Simulation summary

| formula | symmetry | case | method | result |
|---|---|---|---|---|
| hafnium molybdate (HfMo2O8) | - | freestanding sheet | HSE12 | calculated widest gap in the density of states around EF 5.314 eV; calculated energy separation between the highest filled and lowest empty states 5.314 eV |
| AgMnBr3 | C2/m | Hg substituting for Ag, 16.7% Hg | DFT (PBEsol) | a-axis length 6.914 Å; b 12.01 Å; lattice constant c 6.866 Å; mean dopant-site bond length (CN = 3) 2.821 Å; ΔV_atom/V_atom 3.038 % |